DFT results

At the PBEsol (partly with r2SCAN force constants) + T-matrix and Boltzmann transport level, a N_i center in silicon (Si) (uncharged, spin moment 1 μ_B per defect, 1e20 defects per cm³) (remark: the same calculation in r2SCAN missed its lab check; leaves out scattering by the defect's spin or reorientation; from a small supercell, whose images affect the defect strongly) shows a lattice contribution to thermal conductivity at 300 K including boundary scattering with L_b = 20 nm of 11.4 W/(m·K), a lattice contribution to thermal conductivity at 300 K including boundary scattering with L_b = 100 nm of 21.0 W/(m·K) and a lattice contribution to thermal conductivity at 300 K including boundary scattering with L_b = 1000 nm of 34.7 W/(m·K).